R-3m SrNiF6(11-20) on Fm-3m CrN(100) was studied in r²SCAN+rVV10 with HSE06 band edges, where its VBO (SrNiF6 relative to CrN) equals -2.39 eV and its CBO (SrNiF6 relative to CrN) equals -0.172 eV.
silver thiophosphate (010) on magnesium metagermanate (11-1) was studied in r²SCAN+rVV10 with HSE06 band edges, where its VBO (Ag3PS4 relative to MgGeO3) equals 0.671 eV and its CBO (Ag3PS4 relative to MgGeO3) equals -1.62 eV.
Within r²SCAN+rVV10 with HSE06 band edges, tetragonal zirconia(001) on SrBi2O4(100), lattice match 2 is found to have a VBO (ZrO2 relative to SrBi2O4) of -1.05 eV and a CBO (ZrO2 relative to SrBi2O4) of 1.10 eV.
Within r²SCAN+rVV10 with HSE06 band edges, zinc indium selenide (100) on barium zirconate (100) is found to have a VBO (ZnIn2Se4 relative to BaZrO3) of -0.991 eV and a CBO (ZnIn2Se4 relative to BaZrO3) of -3.85 eV.
InSiTe3(0001) on hexagonal cadmium sulfide (10-10) was studied in r²SCAN+rVV10 with HSE06 band edges, where its VBO (InSiTe3 relative to CdS) equals 0.507 eV and its CBO (InSiTe3 relative to CdS) equals -0.811 eV.
Within r²SCAN+rVV10 with HSE06 band edges, I4/mcm RbN3(001) on I-42m Cu2HgSiTe4(001) is found to have a VBO (RbN3 relative to Cu2HgSiTe4) of -2.51 eV and a CBO (RbN3 relative to Cu2HgSiTe4) of 2.36 eV.
Rb2PtC2(10-10) on copper indium sulfide (103) was studied in r²SCAN+rVV10 with HSE06 band edges, where its VBO (Rb2PtC2 relative to CuInS2) equals 0.637 eV and its CBO (Rb2PtC2 relative to CuInS2) equals 0.937 eV.
Within r²SCAN+rVV10 with HSE06 band edges, Pnma MoO3(100) on R-3m TlSbTe2(01-12) is found to have a VBO (MoO3 relative to TlSbTe2) of -3.32 eV and a CBO (MoO3 relative to TlSbTe2) of -0.228 eV.
P3121 BaZnO2(10-12) on Pbca PdSe2(001), fit 2 was studied in r²SCAN+rVV10 with HSE06 band edges, where its VBO (BaZnO2 relative to PdSe2) equals -2.33 eV.
Within r²SCAN+rVV10 with HSE06 band edges, AlGa3N4(010) [wurtzite (11-20)] on manganese titanate (01-12) is found to have a VBO (AlGa3N4 relative to MnTiO3) of -0.311 eV and a CBO (AlGa3N4 relative to MnTiO3) of 0.0660 eV.
Within r²SCAN+rVV10 with HSE06 band edges, copper gallium diselenide (110) on RbSmO2(10-14) (remark: 4f levels left out) is found to have a VBO (CuGaSe2 relative to RbSmO2) of 1.18 eV and a CBO (CuGaSe2 relative to RbSmO2) of -2.34 eV.
CaMg2Bi2(0001) on arsenic telluride (001) was studied in r²SCAN+rVV10 with HSE06 band edges, where its VBO (CaMg2Bi2 relative to As2Te3) equals 0.997 eV and its CBO (CaMg2Bi2 relative to As2Te3) equals 0.902 eV.
P-3m1 PtS2(0001) on Pnma MoO3(100) was studied in r²SCAN+rVV10 with HSE06 band edges, where its VBO (PtS2 relative to MoO3) equals 2.79 eV and its CBO (PtS2 relative to MoO3) equals 0.788 eV.
R-3m TlBiS2(10-14) on Fm-3m SrS(100) was studied in r²SCAN+rVV10 with HSE06 band edges, where its VBO (TlBiS2 relative to SrS) equals 1.56 eV and its CBO (TlBiS2 relative to SrS) equals -1.46 eV.
Pnma BiCuS2(100) on I4/mmm Tb2O2Te(102) was studied in r²SCAN+rVV10 with HSE06 band edges (remark: 4f levels left out), where its VBO (BiCuS2 relative to Tb2O2Te) equals -0.569 eV and its CBO (BiCuS2 relative to Tb2O2Te) equals -1.13 eV.
F-43m AlP(110) on Fd-3m Ca2Ta2O7(110) was studied in r²SCAN+rVV10 with HSE06 band edges, where its VBO (AlP relative to Ca2Ta2O7) equals 1.58 eV and its CBO (AlP relative to Ca2Ta2O7) equals 0.136 eV.